Within HSE06-D3(BJ)//r²SCAN+rVV10, the reaction Ru(tmm)(CO)3 → Ru(tmm)(CO)2* + CO (Ru(tmm)(CO)3 = tricarbonyl(trimethylenemethane)ruthenium) on (0001) surface of wurtzite CoO bearing 5.7 bridging OH groups per square nanometre, representing cobalt native oxide (in-plane cell area 1.40 nm²) (remark: r2SCAN+rVV10 missed its lab check on barriers; a lower path may exist) is found to have a reaction barrier from the adsorbed state of 1.85 eV and an apparent activation energy relative to the separated reactants of 1.18 eV.
The etch step (*N)SiF3 + MeOH(g) → *NH + SiF3(OCH3)(g) (MeOH breaking the last Si-N back bond; once the site has reacted with 2 HF; the site also has a dative bond) on β-Si3N4(0001) with 6.0 NH2 and 6.0 NH per nm² (1.50 nm² cell) was studied in r²SCAN+rVV10 (remark: this method missed its lab check on barriers; the reference surface relaxed to a lower form), where its activation energy Ea with respect to the adsorbed reactant state equals 0.94 eV, its ETS (relative to separated reactants) equals 0.35 eV and its ΔE‡_rev (adsorbed products → TS) equals 1.41 eV.
The reaction Mo(PhEt)2 → Mo(PhEt)* + PhEt (Mo(PhEt)2 = bis(ethylbenzene)molybdenum) on amorphous SiO₂ with a methylated surface, used as a model of SiOCH, having 2.8 Si-CH₃ and 1.4 OH per square nanometer (in-plane cell area 1.45 nm²) was studied in HSE06-D3(BJ)//r²SCAN+rVV10 (remark: r2SCAN+rVV10 missed its lab check on barriers; a higher saddle may lie on the way; a lower path may exist; an approximate top, which may be no true saddle; one patch of a glass that a learned potential made; the saddle covers only part of the step; the saddle may be that of another motion; the slab may have a lower form), where its reaction barrier from the adsorbed state equals 2.34 eV and its apparent activation energy relative to the separated reactants equals 1.34 eV.
Within ωB97M-V//r²SCAN+rVV10, the reaction Si-H* + SiH3Cl → Si-Cl* + SiH4 on (110)-oriented silicon terminated with one hydrogen per topmost surface atom (in-plane cell area 1.25 nm²) (remark: r2SCAN+rVV10 missed its lab check on barriers) is found to have a reaction barrier from the adsorbed state of 2.04 eV and an apparent activation energy relative to the separated reactants of 1.77 eV.